Simulation summary

Zr2CoFeIn (space group Cmmm)
functional: PBE
volume: 17.5 A^3/atom